Crystal, Space group, System, Functional, Remark, Density of states within about 0.4 eV of the Fermi energy [states/eV per atom]
TaSTe, No. 119, "neutral Te monovacancy, cell size N_atoms = 24", PBEsol, doubtful, 0.505
WNbS2Se2, P3m1, "P substituting for Se (next to 3 Nb), 1 in 8", PBE+D3(BJ), -, 0.417